a-In-Zn-O (cation ratio In:Zn = 1:3), Zn atom (bonded to 4 O; 3.31 Å from the defect) at an O vacancy holding one H (charge +1; as H on metal; the missing O was bonded to 1 In and 3 Zn; nearest metals Zn at 1.8 Å, Zn at 2.0 Å, In at 2.4 Å, Zn at 2.5 Å and Zn at 3.0 Å)
functional: r2SCAN meta-GGA
remark: not checked against measurements; a learned potential made the glass; without the cell's charged background, about 0.2 eV higher per unit of positive charge; with the core hole its sign may differ
ΔEB(Zn 1s, initial state) with respect to the pristine-film Zn average: 0.04 eV
Zn 1s binding energy shift in the initial-state approximation, relative to the same atom without the defect: 0.13 eV